Calculated properties

Task: estimate the r²SCAN result for Li_Cu (site 3 of 8) in PdCu19 intermetallic (space group No. 123) (2.63% Li).
Answer: average nearest-neighbor distance at the 12-coordinate dopant site 2.543 Å and relative change in volume per atom 0.144 %

Task: estimate the N12-SX result for a Cu2GaAsSe4(100) slab (space group No. 121) (5.7 Å film).
Answer: calculated Eg (direct) 0.574 eV

Task: estimate the r²SCAN result for In_Pb (site 2 of 4) in Pb4Cd2Se3Te3 (space group No. 8) (1 in 12).
Answer: a-axis length 14.43 Å, lattice parameter b 4.376 Å, lattice constant c 12.41 Å, average nearest-neighbor distance at the 6-coordinate dopant site 3.084 Å and relative change in volume per atom -0.697 %

Task: estimate the r²SCAN result for N_O (site 3 of 5) in magnesium chromate(VI) (MgCrO4) (space group No. 12) (1 in 32).
Answer: ΔE_sub 4.8 eV

Task: estimate the optB88-vdW result for the (101) facet of Ca5PdAg4 intermetallic (space group No. 123) (3.5 Å film).
Answer: work function φ 3.2 eV

Q: What does GGA-PBEsol give for ZrMnGe (zirconium manganese germanide) (space group No. 139)?
A: The ΔHf is -0.6 eV per atom.

Task: estimate the TM result for Lu substituting for Sn in fluorite-type PtSn2 (space group Fm-3m) (1 in 16).
Answer: electronic DOS in a window of about ±0.4 eV centered on the Fermi energy 0.358 states/eV per atom

Q: What does SG4 give for Ti2Al intermetallic (space group No. 189)?
A: The electronic DOS in a window of about ±0.4 eV centered on the Fermi energy is 0.866 states/eV per atom.

Q: What does HSE give for the (110) facet of Co2NiAl3 intermetallic (space group No. 123) (8.0 Å film)?
A: The work function φ is 4.7 eV.

Q: What does r²SCAN give for Mg_Sc⁰ in MgSc2CSb (space group No. 123) (30-atom cell)?
A: The electronic DOS in a window of about ±0.4 eV centered on the Fermi energy is 0.358 states/eV per atom.

Task: estimate the GGA-PBEsol result for Ni3PdAu3In2 intermetallic (space group No. 8).
Answer: volume 15 Å3/atom

Q: What does MACE-MPA-0 (machine-learned potential) give for Fe5S4 (space group I4/m)?
A: The K0 is 78 GPa.

Q: What does r²SCAN give for Fe substituting for Mo (next to 8 Mo) in W3Mo5 (space group Im-3m) (1 in 20)?
A: The ΔE_sub is 0.6 eV.

Task: estimate the PBEsol+DMFT result for Fe13Ge3 (iron germanide) (space group No. 221).
Answer: largest paramagnetic-state d-shell local moment at long times 2.419 μ_B and largest instantaneous d-shell moment m_inst 2.650 μ_B

Q: What does LDA give for chromium gallium carbide MAX phase (space group No. 194)?
A: The electronic DOS in a window of about ±0.4 eV centered on the Fermi energy is 0.907 states/eV per atom.

Task: estimate the r²SCAN result for Sc4Ni6SiGe (space group No. 164).
Answer: ΔHf -0.7 eV per atom